1. W3V (Immm), -1.6% biaxial strain in the (010) plane: GGA-PBEsol N(E) within ~0.2 eV of E_F 0.404 states/eV per atom, mean Fermi speed 7.223 10⁵ m/s, strain energy 12.15 meV atom⁻¹, mean in-plane normal stress in the tension-positive convention -8.165 GPa
2. Cu2CaO3 (Cmmm): r²SCAN N(E) within ~0.2 eV of E_F 0.322 states/eV per atom
3. In2Cu2Pd3 (R-3m), +0.5% biaxial strain in the (0001) plane: r²SCAN N(E) within ~0.2 eV of E_F 0.342 states/eV per atom, strain energy 0.674 meV atom⁻¹, mean in-plane normal stress in the tension-positive convention 1.356 GPa
4. NbAu2 (P6/mmm): LDA N(E) within ~0.2 eV of E_F 0.337 states/eV per atom, mean Fermi speed 5.739 10⁵ m/s
5. Ni5Pd4 (I4/m): r²SCAN N(E) within ~0.2 eV of E_F 0.815 states/eV per atom, DOS spin polarization near E_F -69.47 %, largest atomic spin magnetic moment 0.991 μ_B
6. β-Sn (I41/amd), +1.2% uniaxial strain along [001]: WC N(E) within ~0.2 eV of E_F 0.474 states/eV per atom, mean Fermi speed 12.63 10⁵ m/s
7. Hf3S5Te (P3m1): LDA N(E) within ~0.2 eV of E_F 0.204 states/eV per atom
8. Zr7Ti (Immm), on the lattice of ScZr7: r²SCAN N(E) within ~0.2 eV of E_F 1.082 states/eV per atom